First-principles data

DFT-PBEsol gives rhombohedral LiLu$_{2}$NbO$_{6}$ in R3 (lattice parameters set to LiSc$_{2}$NbO$_{6}$ values) (remark: without LO-TO splitting) a highest zone-center phonon frequency of 745 cm-1. mBJ predicts that K2HgSiSe4 in I-42m (-2.4% uniaxial strain along [001]) has a calculated band gap of 2.54 eV. DFT (r2SCAN) gives orthorhombic MnW$_{3}$B$_{8}$ in Fmmm (remark: not the ground state) a volume of 8.7 Å³/atom. DFT (r2SCAN) gives monoclinic PtP$_{2}$ in C2/c an elastic Debye temperature of 405.3 K. HLE17 predicts that trigonal SrMg$_{5}$As$_{4}$ in P$\bar{3}$m1 has a hole mass (harmonic mean over directions) of 0.300 m_e. hybrid DFT (HSE06) gives rhombohedral ordered Cd$_{0.25}$Hg$_{0.75}$Te in R3m (pressurized to 1 GPa) a volume of 34.5 Å³/atom. DFT-PBEsol predicts that tetragonal Cr$_{2}$Ru$_{5}$Ir in I4/mmm (remark: not the ground state; doubtful) has a transverse speed of sound in a polycrystal of 3.791 km/s and an elastic Debye temperature of 533.9 K. r²SCAN+D4 gives rhombohedral ordered Cd$_{0.2}$Zn$_{0.8}$Se$_{0.2}$Te$_{0.8}$ in R3m a hole mass (harmonic mean over directions) of 0.309 m_e. hybrid DFT (HSE06) predicts that LiCu2Si in Fm-3m has a density of states within about 0.2 eV of the Fermi level of 0.188 states/eV per atom and a mean Fermi velocity of 12.90 10⁵ m/s. DFT (r2SCAN) gives cubic LaPdBi in F$\bar{4}$3m a Poisson's ratio (Hill average) of 0.302, a longitudinal speed of sound in a polycrystal of 3.681 km/s, a transverse speed of sound in a polycrystal of 1.960 km/s and an elastic Debye temperature of 215.5 K. hybrid DFT (HSE06) predicts that rhombohedral LiBiSSe in R3m has a calculated band gap of 1.83 eV. PBEsol+DMFT gives tetragonal CoNiAl$_{4}$ in P4/mmm a calculated band gap of 0.00 eV. DFT-PBEsol predicts that monoclinic B$_{4}$As$_{3}$P in Cm has a highest zone-centre vibration of the computed cell of 737.5 cm⁻¹ and an energy of mixing from BP and BAs in the P63mc structure of 11.90 meV/atom. DFT (r2SCAN) gives orthorhombic Al$_{2}$B$_{3}$N$_{5}$ in Imm2 ((001) in-plane biaxial strain of -1%) a volume of 7.5 Å³/atom. hybrid DFT (HSE06) predicts that TiV4W in F-43m has a lowest optical phonon at the zone centre (negative if imaginary) of -54.90 cm⁻¹. TASK predicts that orthorhombic CoAu$_{2}$CuSn$_{2}$ in Immm (-0.75% [100] uniaxial strain) (remark: not the ground state; doubtful: the run may have ended in a false, metastable or unconverged electronic or spin state) has a net magnetic moment of 0.26 μB/atom. OFR2 predicts that orthorhombic PdNiAuIn in Pmmm ((001) in-plane biaxial strain of -2%) has a density of states within about 0.2 eV of the Fermi level of 0.282 states/eV per atom, an energy relative to the unstrained cell of 9.458 meV/atom and a mean in-plane stress, positive in tension of -4.963 GPa. DFT (r2SCAN) predicts that trigonal RbLiTeCl$_{6}$ in P312 has a formation energy of -1.38 eV/atom. DFT (r2SCAN) gives rhombohedral CdGa$_{4}$P$_{4}$Se in R3m (-0.5% [0001] uniaxial strain) a volume of 21.6 Å³/atom. DFT (LDA) gives cubic Cs$_{2}$SrMnBr$_{6}$ in Fm$\bar{3}$m a largest spin moment on one atom of 4.427 μB. PET-MAD-S 1.6 (machine-learned potential) gives tetragonal PbSe$_{2}$ in I4/mcm ((001) in-plane biaxial strain of +0.75%) a volume of 27.6 Å³/atom. PET-OMAD-S (machine-learned potential) predicts that trigonal In$_{2}$GaN$_{3}$ in P$\bar{3}$m1 has an elastic constant C44 of 96.34 GPa, a Poisson's ratio (Hill average) of 0.286, a longitudinal speed of sound in a polycrystal of 6.073 km/s, a transverse speed of sound in a polycrystal of 3.326 km/s and an elastic Debye temperature of 488.6 K. hybrid DFT (HSE06) predicts that tetragonal NbFePt$_{2}$ in P4/mmm has a calculated band gap of 0.00 eV. DFT (r2SCAN) gives SrCu in R-3m a volume of 31.1 Å³/atom. hybrid DFT (HSE06) gives hexagonal Ti$_{2}$Al in P6$_{3}$/mmc (remark: doubtful: it includes the strain energy of another functional's geometry) a formation energy of -0.35 eV/atom. SOGGA11 predicts that tetragonal Li$_{2}$SrSiO$_{4}$ in I$\bar{4}$2m has a calculated band gap of 6.03 eV. TM predicts that tetragonal TaGe in I4$_{1}$md has a volume of 17.5 Å³/atom. DFT (r2SCAN) gives orthorhombic FrK$_{4}$Br$_{5}$ in Immm (+3.6% [010] uniaxial strain) a lattice constant a of 4.739 Å, a lattice constant b of 7.145 Å, a lattice constant c of 24.05 Å, a density of 3.177 g/cm³, a mean distance to the nearest neighbour of 3.315 Å and a shortest distance from Fr to its first shell of neighbours of 3.572 Å. GAM gives CsRb4AgO2Te in P4/mmm (remark: doubtful) a static dielectric constant of 8.4. DFT-PBEsol predicts that tetragonal Sc$_{2}$HfCu in P4/mmm (-1% [001] uniaxial strain) has a volume of 19.3 Å³/atom. GAM gives BaSr2NiS2O2 in P1 (remark: doubtful: it includes the strain energy of another functional's geometry) a formation energy of -1.50 eV/atom. SCAN predicts that cubic LiHfRhSn in F$\bar{4}$3m has a volume of 16.1 Å³/atom.